Calculated properties

- Nb in Im-3m, No. 229, substitutional Pd on the Nb site at the 1/2⟨111⟩ screw dislocation, Burgers vector 1/2⟨111⟩, line along ⟨111⟩, one defect per 8.5 Å of line: DFT-PBEsol Pd nearest-neighbour distance at the dislocation core 2.77 Å, q_Löwdin(Pd) at the dislocation core 0.33 e, lowest-energy site to core center distance 8.9 Å, excess Voronoi volume of its most stable site in the clean dislocation core -0.6 %